ScTa$_{3}$C$_{4}$ (space group No. 221) was studied in r²SCAN, where its ΔH$_{f}$ equals -0.78 eV per atom.
Mg2BiN (space group P63/mmc) was studied in r²SCAN, where its ΔH$_{f}$ equals -0.62 eV per atom.
TmScO3 (space group R-3) was studied in r²SCAN, where its ΔH$_{f}$ equals -3.88 eV per atom.
Within r²SCAN, TlCuCd$_{2}$Sb$_{2}$Se$_{2}$S$_{4}$ (space group No. 121) is found to have a ΔH$_{f}$ of -0.49 eV per atom.
Within r²SCAN, LiAlSi$_{3}$C$_{4}$ (space group No. 31) is found to have a ΔH$_{f}$ of -0.14 eV per atom.
LiAlWMo$_{2}$O$_{8}$ (space group No. 36) was studied in HSE, where its ΔH$_{f}$ equals -2.23 eV per atom.
MnP-type nickel monosilicide was studied in r²SCAN, where its ΔH$_{f}$ equals -0.47 eV per atom. Experiment gives NiSi (Pnma) a formation enthalpy of -89.6 kJ/mol (298 K).
Within r2SCAN+U, Cu$_{3}$O$_{2}$(BO$_{3}$) (space group No. 14) is found to have a ΔH$_{f}$ of -1.25 eV per atom.
Within r²SCAN, Be$_{6}$GeO$_{8}$ (space group No. 121) is found to have a ΔH$_{f}$ of -2.69 eV per atom.
Within r2SCAN+D4, TiNb$_{2}$ (space group No. 164) is found to have a ΔH$_{f}$ of 0.01 eV per atom.
Li$_{3}$Mo$_{2}$Ir$_{6}$Ga (space group No. 71) was studied in rev-vdW-DF2, where its ΔH$_{f}$ equals -0.27 eV per atom.
Within r²SCAN, tetragonal Pd₅ErAs (space group P4/mmm) is found to have a ΔH$_{f}$ of -0.77 eV per atom.